Computed values

| formula | space group | system | method | calculated bandgap [eV] |
|---|---|---|---|---|
| SnSi5Ge6 | Pmm2 | under uniaxial strain of +1.5% in the [010] direction, other dimensions fixed | PBE0@PBE | 1.31 |